First-principles data

According to GGA-PBEsol, the neutral germanium vacancy in trigonal PdAl6Ge2 in P31m, no. 157 (27-atom cell) has a density of states within about 0.4 eV of the Fermi energy of 0.294 states/eV per atom.
At the HSE12s level, monoclinic Sn3Ge2Si7 in Cm, no. 8 (remark: doubtful: the average over energy may be far from the value at the Fermi level itself, and can even change the other way) shows a density of states within about 0.4 eV of the Fermi energy of 0.046 states/eV per atom.
According to LDA, trigonal Ta2CuS4 in P3m1, no. 156 has a density of states within about 0.4 eV of the Fermi energy of 0.404 states/eV per atom.
According to GGA-PBEsol, orthorhombic Sr2Si3 in Cmcm, no. 63 has a density of states within about 0.4 eV of the Fermi energy of 0.475 states/eV per atom.
According to r²SCAN+SOC, O substituting for N (site 1 of 7) in Hf3Ti4N7 in R3m (14.3% O) has a density of states within about 0.4 eV of the Fermi energy of 0.406 states/eV per atom.
According to HSE06+D3(BJ), an antimony atom occupying a niobium lattice site (8-fold site) in tetragonal Nb5Se2 in I4/mmm, no. 139 (1 in 25) has a density of states within about 0.4 eV of the Fermi energy of 0.501 states/eV per atom.
According to GGA-PBEsol, a sodium atom occupying a calcium lattice site in tetragonal BaCaMn2O5 in P4/mmm, no. 123 (1 in 4) (remark: not the ground state) has a density of states within about 0.4 eV of the Fermi energy of 0.267 states/eV per atom, a degree of spin polarisation around EF of 21.34 %, a total spin moment ms of the cell of 30.52 Bohr magnetons and a maximum local spin moment of 3.130 Bohr magnetons.
At the r²SCAN+D3(BJ) level, Ca3PdGe3 in Cmcm shows a density of states within about 0.4 eV of the Fermi energy of 0.349 states/eV per atom.
According to HSE, Pb substituting for Ag in Mg13Ag2 in P-1 (1 in 6) (remark: doubtful) has a density of states within about 0.4 eV of the Fermi energy of 0.311 states/eV per atom.
At the r²SCAN+SOC level, a silver atom occupying a copper lattice site in tetragonal MgPd9Cu2 in P4/mmm, no. 123 (1 in 8) shows a density of states within about 0.4 eV of the Fermi energy of 0.850 states/eV per atom.
At the HSE level, a vanadium atom occupying a titanium lattice site in hexagonal ScTiNi in P-62m, no. 189 (1 in 9) (remark: doubtful: the cells may be in different spin or electronic states, so their differences needn't come from the stated change) shows a density of states within about 0.4 eV of the Fermi energy of 0.439 states/eV per atom.
According to LDA, rock-salt InSe in Fm-3m has a density of states within about 0.4 eV of the Fermi energy of 0.437 states/eV per atom.
According to r²SCAN, a chromium atom occupying an iron lattice site in tetragonal CaMnFeSi2 in I-4m2, no. 119 (1 in 5) has a density of states within about 0.4 eV of the Fermi energy of 0.500 states/eV per atom, a degree of spin polarisation around EF of -17.30 %, a total spin moment ms of the cell of 21.21 Bohr magnetons and a maximum local spin moment of 2.801 Bohr magnetons.
At the rMS-RPBEl level, hexagonal Nb3S4 in P63/m, no. 176 shows a density of states within about 0.4 eV of the Fermi energy of 0.432 states/eV per atom.
At the HSE level, hexagonal IrPd5 in P-6m2, no. 187 shows a density of states within about 0.4 eV of the Fermi energy of 1.280 states/eV per atom.
According to HSE03, a nickel atom occupying a rhodium lattice site in tetragonal HfRh2Ga in I4/mmm, no. 139 (1 in 16) has a density of states within about 0.4 eV of the Fermi energy of 0.264 states/eV per atom.
At the HISS level, neutral antisite calcium on the palladium sublattice in rhombohedral Ca3Pd2 in R-3, no. 148 (30-atom cell) shows a density of states within about 0.4 eV of the Fermi energy of 0.398 states/eV per atom.
According to r²SCAN, Pt substituting for Rh in Zr3Rh2PdAl3 in P31m (1 in 6) has a density of states within about 0.4 eV of the Fermi energy of 0.432 states/eV per atom.
At the SCAN+rVV10 level, the neutral silicon vacancy (site 1 of 2) in 6R-CaSi2 (24-atom cell) (remark: doubtful) shows a density of states within about 0.4 eV of the Fermi energy of 0.194 states/eV per atom.
At the HSE level, trigonal Hf3Zr3ZnBi2 in P31m, no. 157 shows a density of states within about 0.4 eV of the Fermi energy of 0.427 states/eV per atom.
According to r²SCAN+SOC, La substituting for Ba in BaPtBi in P-6m2 (1 in 8) has a density of states within about 0.4 eV of the Fermi energy of 0.563 states/eV per atom.
At the GGA-PBEsol level, orthorhombic CaCoS2 in Pmmn, no. 59 shows a density of states within about 0.4 eV of the Fermi energy of 0.503 states/eV per atom.
At the HSE level, rhombohedral Zr3TaC2N2 in R-3m, no. 166 shows a density of states within about 0.4 eV of the Fermi energy of 0.257 states/eV per atom.
At the r²SCAN+D3(BJ)-ATM level, a titanium atom occupying an iridium lattice site (site 1 of 2) in orthorhombic TaIr in Pmma, no. 51 (1 in 12) shows a density of states within about 0.4 eV of the Fermi energy of 0.747 states/eV per atom.